Simulation summary

According to r2SCAN+rVV10, AgAlCuIr in F-43m, No. 216 has a N(E) within ~0.2 eV of EF of 0.335 states/eV per atom and a ⟨vF⟩ of 7.856 10⁵ m/s.

At the HSE06 level, CoInPt2 in P4/mmm, No. 123 shows a N(E) within ~0.2 eV of EF of 0.320 states/eV per atom, a spin polarization around the Fermi energy of -41.60 %, a Hill shear modulus of 62.24 GPa, a Young's modulus (Voigt–Reuss–Hill average) of 167.3 GPa, a single-crystal elastic constant C11 of 224.4 GPa and a single-crystal elastic constant C12 of 158.2 GPa.

At the HSE06 level, Al4AsS3 in I4/mmm, No. 139 shows a N(E) within ~0.2 eV of EF of 0.297 states/eV per atom.

According to PBEsol, Al3BGaSb5 in R3m, No. 160 has a N(E) within ~0.2 eV of EF of 0.034 states/eV per atom.

According to BEEF-vdW, Mo5RuPtAl in Pmm2 has a N(E) within ~0.2 eV of EF of 0.645 states/eV per atom.

According to WC, Hf3Si2 in P4/mbm (+1% biaxial strain in the (001) plane, other dimensions held) has a N(E) within ~0.2 eV of EF of 0.735 states/eV per atom.

At the optB86b-vdW level, VCuNi in P-6m2 (on the lattice of VPtNi) shows a N(E) within ~0.2 eV of EF of 1.016 states/eV per atom and a ⟨vF⟩ of 2.657 10⁵ m/s.

At the PBEsol level, Mn5Os in Cmmm, No. 65 (remark: doubtful) shows a N(E) within ~0.2 eV of EF of 1.207 states/eV per atom, a spin polarization around the Fermi energy of -2.95 %, a Hill shear modulus of 131.2 GPa, a Young's modulus (Voigt–Reuss–Hill average) of 316.7 GPa, a max. atomic spin moment ms of 1.511 Bohr magnetons and a Voigt-Reuss-Hill Poisson ratio ν_VRH of 0.207.

According to PBEsol, GeTi in P2_13, No. 198 has a N(E) within ~0.2 eV of EF of 0.966 states/eV per atom.

According to optB88-vdW, V4N3 in I4/mmm (on the lattice of Nb4N3) has a N(E) within ~0.2 eV of EF of 1.073 states/eV per atom.

At the HSE12s level, ordered NbAs0.25P0.75 in C2, No. 5 (+1.5% biaxial strain in the (001) plane, other dimensions held) shows a N(E) within ~0.2 eV of EF of 0.090 states/eV per atom, a total energy per atom referenced to zero strain of 10.98 meV/atom and a mean in-plane normal stress in the tension-positive convention of 7.045 GPa.

At the PBEsol level, Pt4GeSi in P4mm shows a N(E) within ~0.2 eV of EF of 0.201 states/eV per atom, a directionally averaged bare plasma frequency of 3.105 eV, a basal-plane Drude plasma energy ħω_p of 3.336 eV, a c-axis unscreened plasma energy of 2.581 eV, a ⟨ρλ⟩ (orientational average) of 31.97 10⁻¹⁶ Ω m² and a ρ0λ within the basal plane of 26.67 10⁻¹⁶ Ω m².